HSE gives Cu on Se's site in free-standing monolayer 2H-WSe2 (remark: such sites, shapes and spins missed their lab check) a μ_spin, net, at charge -1 of 2 μ_B, a nearest-neighbour Cu–W distance in charge state -1 of 2.59 Å and a net Bader charge of Cu in the -1 charge state of 0.00 e.

HSE predicts that the in-layer Ti interstitial defect in free-standing ML 2H-MoSe2 (remark: the same atoms are lower as another defect; such sites, shapes and spins missed their lab check) has a μ_spin, net, at charge -1 of 1 μ_B, a nearest-neighbour Ti–Mo distance in charge state -1 of 2.37 Å and a net Bader charge of Ti in the -1 charge state of 1.46 e.

HSE predicts that interstitial H near the interface of HfO2 on In-terminated InP(001) (1.5 Å into the InP from interface 2, the lower cation-terminated (001) face of InP against HfO2, bonded to 1 P at charge +1, bonded to 1 P at charge -1) (remark: one site in one model; a charge may be bound only by the small cell) has a total spin magnetic moment (q = 0) of 1 μ_B, a nearest-neighbour distance of the H atom (H–P), q = 0 of 1.408 Å, an intrinsic atomic orbital (IAO) partial charge of H in charge state 0 of 0.01 e and a maximum on-site spin moment from Hirshfeld partitioning, on In, charge state 0 of 0.25 μ_B.

HSE predicts that a vacancy of Pd in free-standing monolayer PdS2 (pentagonal) (remark: such sites, shapes and spins missed their lab check) has a μ_spin, net, at charge -1 of 1 μ_B and a μ_spin, net, at charge -2 of 0.0 μ_B.